Calculated properties

## HCO adsorbed on Ru(0001) precovered with 5.9 Cl per nm², 1.02 nm² cell
r2SCAN+rVV10//rev-vdW-DF2 results
remark: the same calculation in rev-vdW-DF2 missed its lab check on clean surfaces; an adsorbed state may be short-lived
change in adsorption energy from the clean surface (positive if weaker): 0.28 eV